At the r²SCAN level, C4 Hf3 Mo1 (#65) shows a compression modulus of 270 GPa. According to r²SCAN+rVV10, Cd1 Hg1 Mg1 (#107) has a compression modulus of 57 GPa. At the r²SCAN level, CmTiO3 (#62) shows a compression modulus of 189 GPa. At the r²SCAN+rVV10 level, F4 H1 P1 (#14) shows a compression modulus of 13 GPa. According to r²SCAN, Ba1 Cu2 Te4 Ti1 (#152) has a compression modulus of 40 GPa. At the r²SCAN level, Li2 S2 Sn1 (#164) shows a compression modulus of 49 GPa. At the r²SCAN level, Hf1 N2 Y1 (#227) shows a compression modulus of 224 GPa. At the r²SCAN+rVV10 level, Al3 As4 Ga1 (#186) shows a compression modulus of 77 GPa. According to r²SCAN, LiAgGa2S4 (Pmn21) has a compression modulus of 56 GPa. At the r²SCAN level, Cu4 Sn2 Sr1 (#140) shows a compression modulus of 84 GPa. At the r²SCAN level, Ba1 O6 Sb2 (#162) shows a compression modulus of 97 GPa. At the r²SCAN level, Ac1 Ga1 N2 (#152) shows a compression modulus of 136 GPa.